The vacancy-mediated Al self-diffusion jump in Al5W (P6_322) (Al(2b) → Al(2d) jump, 2.81 Å, fractional vector (0.33, 0.67, 0)) was studied in PBEsol + a wind-force scattering model (remark: the same calculation in r2SCAN missed its lab check; its sign is often wrong in transition metals), where its electromigration wind-force coefficient K, Z*_wind × ρ, with j parallel to the jump vector (negative = force in the direction of electron flow) equals -38 μΩ·cm.
Within RPBE + a wind-force scattering model, the jump of one solute Ni atom into a neighboring Ru vacancy in Ru (P63/mmc) (2.64 Å jump with fractional vector 0.33, 0.67, 0.5) (remark: the same calculation in r2SCAN missed its lab check; not relaxed in its magnetic state; the calculated sign isn't robust; its sign is often wrong in transition metals) is found to have an electromigration wind-force coefficient K, Z*_wind × ρ, with j parallel to the jump vector (negative = force in the direction of electron flow) of 6 μΩ·cm.
The vacancy-mediated Ni self-diffusion jump in Ni2Si (Pnma) (diffusion step of 2.61 Å between Ni sites, from 4c (closest atom Si, 2.32 Å away) to 4c (closest atom Si, 2.29 Å away), displacement 0.37, 0, 0.27 in lattice coordinates) was studied in PBEsol + a wind-force scattering model (remark: the same calculation in r2SCAN missed its lab check; its sign is often wrong in transition metals), where its electromigration wind-force coefficient K, Z*_wind × ρ, with j parallel to the jump vector (negative = force in the direction of electron flow) equals -79 μΩ·cm.
The jump of one solute Nb atom into a neighboring W vacancy in W (Im-3m) (2.74 Å jump with fractional vector 0.5, 0.5, 0.5) was studied in r2SCAN + a wind-force scattering model (remark: this method missed its lab check; the calculated sign isn't robust; its sign is often wrong in transition metals), where its electromigration wind-force coefficient K, Z*_wind × ρ, with j parallel to the jump vector (negative = force in the direction of electron flow) equals 27 μΩ·cm.
Within r2SCAN + a wind-force scattering model, the vacancy-mediated jump of one Ti solute atom into an adjacent vacant Ta site in Ta (Im-3m) (jump vector (0.5, 0.5, 0.5) in fractional coordinates, jump length 2.86 Å) (remark: this method missed its lab check; its sign is often wrong in transition metals) is found to have an electromigration wind-force coefficient K, Z*_wind × ρ, with j parallel to the jump vector (negative = force in the direction of electron flow) of 55 μΩ·cm.
Within LAK + a wind-force scattering model, the jump of one solute Zn atom into a neighboring Nb vacancy in Nb (Im-3m) (2.86 Å jump with fractional vector 0.5, 0.5, 0.5) (remark: the same calculation in r2SCAN missed its lab check; its sign is often wrong in transition metals) is found to have an electromigration wind-force coefficient K, Z*_wind × ρ, with j parallel to the jump vector (negative = force in the direction of electron flow) of 55 μΩ·cm.
Within PBEsol + a wind-force scattering model, the vacancy-mediated Lu self-diffusion jump in LuSi (Cmcm) (jump vector (0, -0.28, -0.5) in fractional coordinates, jump length 3.43 Å) (remark: the same calculation in r2SCAN missed its lab check; its sign is often wrong in transition metals) is found to have an electromigration wind-force coefficient K, Z*_wind × ρ, with j parallel to the jump vector (negative = force in the direction of electron flow) of -127 μΩ·cm.
The vacancy-mediated jump of one Cu solute atom into an adjacent vacant Au site in Au (Fm-3m) (jump vector (0, 0.5, 0.5) in fractional coordinates, jump length 2.92 Å) was studied in RPBE + a wind-force scattering model (remark: the same calculation in r2SCAN missed its lab check), where its electromigration wind-force coefficient K, Z*_wind × ρ, with j parallel to the jump vector (negative = force in the direction of electron flow) equals -41 μΩ·cm.